C$_3$Nb$_2$V$_2$ in No. 12 / r2SCAN+SOC (remark: doubtful: it includes the strain energy of another functional's geometry) / formation enthalpy -0.71 eV atom⁻¹
NiAuSnSb in P3m1, (11-20) surface, 6.2 Å film / OFR2 (remark: doubtful: it includes the strain energy of another functional's geometry) / surface energy σ 0.95 J m-2